Within PBEsol ΔSCF on r2SCAN+rVV10 geometries, a Zr atom (in C9H17N2O3Zr; bonded to 2 N and 3 C, and to 2 O of the surface) of the adsorbed product of the step O-Zr(C5H5)(NMe2)2* + O3 → O-Zr(NMe2)2(C5H5O3)* (earlier: ZrCp(NMe2)3 binds at O-H and loses NMe2 as HNMe2) on ZrO2(-111) (monoclinic, hydroxylated, bridging OH at 4.5 nm⁻²) (coverage 0.75 × 10¹⁴ cm⁻²) (remark: not checked against measurements; the product may have lower forms; less sure for a transition metal in a compound) is found to have a core-level Zr 3d5/2 binding-energy shift (relative to Zr bonded to 3 N and 5 C in gaseous ZrCp(NMe2)3) of -0.13 eV.